When CsInRuH6 [P312] is calculated with PBEsol, the E_form is -0.18 eV atom⁻¹.
When CuGe4S2Se3 [R3m] is calculated with HSE06, the E_form is -0.15 eV atom⁻¹.
When ordered Mg0.25Zn0.75O [R-3m] is calculated with rVV10, the E_form is -1.83 eV atom⁻¹.
We ran PET-OMAD-S (machine-learned potential) on MoZrGe2Si2 [C2/m] and found that its E_form is -0.40 eV atom⁻¹.
When InBPSb [P21/m] is calculated with PET-OMat-S (machine-learned potential), the E_form is 0.22 eV atom⁻¹.
We ran HSE06 on beta-TeO3 (remark: doubtful: it includes the strain energy of another functional's geometry) and found that its E_form is -0.85 eV atom⁻¹. Measurements on it find a formation enthalpy of -348 kJ/mol, or -0.902 eV/atom (298 K).
When Cs2Sn2Te5S [P1] is calculated with PET-OMat-S (machine-learned potential), the E_form is -0.53 eV atom⁻¹.
We ran MS2 on ordered Si0.5Ge0.125Sn0.375 [Cm] (remark: doubtful: it includes the strain energy of another functional's geometry) and found that its E_form is 0.18 eV atom⁻¹.